DFT results

Compound, System, Theory, Remark, Quadrupole interaction constant C_Q of the ⁷¹Ga nucleus [MHz], EFG tensor asymmetry
InGaZnO₄ in the amorphous state, "Ga atom (neighbours O at 1.80, 1.86, 1.86 and 1.92 Å; nearest metal Ga at 2.72 Å; 2.75 Å from the defect) at an O vacancy (charge +2; the missing O was bonded to 2 Ga and 1 Zn; nearest metals Ga at 1.6 Å, Zn at 1.9 Å, Zn at 2.5 Å, Ga at 2.8 Å and Zn at 3.1 Å)", LAK on r2SCAN geometries, such values missed their lab check; a learned potential made the glass; includes a lasting rearrangement of the glass, 19.1, 0.69